Computed values

According to DD-PBE0 on HSE06 geometries, Ag_Sn in tetragonal rutile tin dioxide (charge 0, spin 1/2, about C2h symmetry, nucleus: Sn with 6 O at 2.06 to 2.07 Å, 5.73 Å from the atom with the most spin, mean of 4 alike) (remark: the isotropic part lacks core polarization) has an isotropic component of the tin-119 hyperfine tensor of 9.71 MHz and an A_dip(¹¹⁹Sn) (A∥ = A_iso + 2A_dip) of -0.14 MHz.